DFT results

At the RPBE on rescaled PBEsol geometries level, the surface step with line direction [001] on the (110) plane of tungsten disilicide (C11b structure, unreconstructed, one layer high, from the vicinal (310) surface with terraces 4.5 Å wide) (remark: such dipoles came out smaller than the few measured ones) shows a step dipole moment per period (positive if it lowers the work function) of -0.401 D.

At the r2SCAN+rVV10 on rescaled PBEsol geometries level, the step along [011] on the (100) surface of Al (Fm-3m) (unreconstructed, one layer high, from the vicinal (3 -1 1) surface with terraces 4.3 Å wide) (remark: rough, as it depends on the slab's thickness; such dipoles came out smaller than the few measured ones) shows a step dipole moment per period (positive if it lowers the work function) of 0.043 D.

According to PBEsol, the open [11-2] step on the (111) surface of scandium trialuminide (L12 structure, unreconstructed, one layer high, from the vicinal (132) surface with terraces 5.8 Å wide, lowest-energy edge termination in PBEsol at midway chemical potentials, whose least coordinated atom is Sc with 6 neighbours, with 0.33 more Sc atoms per period than the crystal and its terraces would have) (remark: such dipoles came out smaller than the few measured ones) has a step dipole moment per period (positive if it lowers the work function) of 1.345 D.

At the RPBE on rescaled PBEsol geometries level, the open step along [11-2] on the (111) surface of NiSi2 (fluorite structure, unreconstructed, terrace ending in a whole Si-Ni-Si layer, one layer high, from the vicinal (132) surface with terraces 7.6 Å wide, lowest-energy edge termination in PBEsol at midway chemical potentials, whose least coordinated atom is Si with 5 neighbours, stoichiometric) (remark: such dipoles came out smaller than the few measured ones) shows a step dipole moment per period (positive if it lowers the work function) of -0.270 D.

At the PBEsol level, the step along [1-10] on the (110) surface of RuAl (Pm-3m) (unreconstructed, one layer high, from the vicinal (3 3 -1) surface with terraces 8.9 Å wide, lowest-energy edge termination in PBEsol at midway chemical potentials, whose least coordinated atom is Al with 7 neighbours, with 0.5 more Al atoms per period than the crystal and its terraces would have) (remark: such dipoles came out smaller than the few measured ones) shows a step dipole moment per period (positive if it lowers the work function) of 0.102 D.

According to PBEsol, the surface step with line direction [001] on the (110) plane of nickel monoaluminide (No. 221) (unreconstructed, one layer high, from the vicinal (320) surface with terraces 10.1 Å wide, second lowest-energy edge termination in PBEsol at midway chemical potentials, whose least coordinated atom is Ni with 8 neighbours, with 0.5 fewer Al atoms per period than the crystal and its terraces would have) (remark: such dipoles came out smaller than the few measured ones) has a step dipole moment per period (positive if it lowers the work function) of 0.107 D.

According to LDA on rescaled PBEsol geometries, the densely packed steps that alternate between A and B on the (0001) facet of ruthenium metal (No. 194) (unreconstructed, one layer high, from the vicinal (01-19) surface with terraces 10.5 Å wide, mean of two alternating steps) (remark: such dipoles came out smaller than the few measured ones) has a step dipole moment per period (positive if it lowers the work function) of 0.193 D.

At the RPBE on rescaled PBEsol geometries level, the step along [010] on the (100) surface of Mo (Im-3m) (unreconstructed, one layer high, from the vicinal (301) surface with terraces 4.7 Å wide) (remark: such dipoles came out smaller than the few measured ones) shows a step dipole moment per period (positive if it lowers the work function) of -0.015 D.